First-principles data

Calculations on the (001) surface of Co2Ag2Cu3 (space group C2/m) (11.8 Å film) with PBEsol yield a near-Fermi-level density of states (DOS, window half-width ≈ 0.2 eV) of 0.850 states/eV per atom, an electron spin polarization in an energy window around E<sub>F</sub> of -65.39 % and a max. atomic spin moment m<sub>s</sub> of 1.664 μB.
With PBEsol, we obtain for a (111) slab of SnFe<sub>3</sub> (space group Pm-3m) (6.5 Å thick film) (remark: doubtful) a near-Fermi-level density of states (DOS, window half-width ≈ 0.2 eV) of 0.673 states/eV per atom and an electron spin polarization in an energy window around E<sub>F</sub> of -49.59 %.
Calculations on a two-dimensional (2D) nanosheet of TaHf<sub>2</sub>Se<sub>6</sub> (space group R-3) (3L) with r2SCAN+D3(BJ) yield a near-Fermi-level density of states (DOS, window half-width ≈ 0.2 eV) of 0.408 states/eV per atom.
Calculations on a (001) slab of NaCl-type neptunium nitride (19.2 Å thick film) with LDA yield a near-Fermi-level density of states (DOS, window half-width ≈ 0.2 eV) of 2.313 states/eV per atom and an electron spin polarization in an energy window around E<sub>F</sub> of 75.77 %.
With PBEsol, we obtain for AlInSr<sub>3</sub>Si<sub>2</sub> (space group Imm2) a near-Fermi-level density of states (DOS, window half-width ≈ 0.2 eV) of 0.306 states/eV per atom, a Hill shear modulus of 30.82 GPa, an E<sub>VRH</sub> of 75.10 GPa, an isotropic Poisson ratio (VRH) of 0.218, a polycrystalline longitudinal sound velocity of 4.684 km/s and a shear sound speed (polycrystalline) of 2.811 km/s.
Calculations on Au4AgSn (space group C2/m) with HISS yield a near-Fermi-level density of states (DOS, window half-width ≈ 0.2 eV) of 0.206 states/eV per atom.
With LDA, we obtain for a two-dimensional (2D) nanosheet of ReW<sub>2</sub>S<sub>6</sub> (space group Cm) (2L) a near-Fermi-level density of states (DOS, window half-width ≈ 0.2 eV) of 0.539 states/eV per atom.
With PBEsol, we obtain for a slab model of the (110) surface of AlNiPt<sub>2</sub>Co<sub>2</sub> (approximately 8 Å thick) a near-Fermi-level density of states (DOS, window half-width ≈ 0.2 eV) of 1.184 states/eV per atom, an electron spin polarization in an energy window around E<sub>F</sub> of -46.60 % and a max. atomic spin moment m<sub>s</sub> of 2.039 μB.
Calculations on a (100) slab of Cu<sub>2</sub>LuSi<sub>2</sub> (space group I4/mmm) (5.8 Å thick film) with r2SCAN+SOC (remark: doubtful) yield a near-Fermi-level density of states (DOS, window half-width ≈ 0.2 eV) of 0.432 states/eV per atom.
Calculations on InAg<sub>3</sub> (space group Pmmn) with TM yield a near-Fermi-level density of states (DOS, window half-width ≈ 0.2 eV) of 0.316 states/eV per atom.
Calculations on a (010) slab of Al<sub>4</sub>Ni<sub>4</sub>CoTi (space group Cm) (8.1 Å thick film) with HSE06 yield a near-Fermi-level density of states (DOS, window half-width ≈ 0.2 eV) of 0.381 states/eV per atom.
With EV93, we obtain for a (001) slab of In<sub>2</sub>Au<sub>3</sub>Pd<sub>6</sub>Sb (space group Immm) (6.4 Å thick film) a near-Fermi-level density of states (DOS, window half-width ≈ 0.2 eV) of 0.490 states/eV per atom.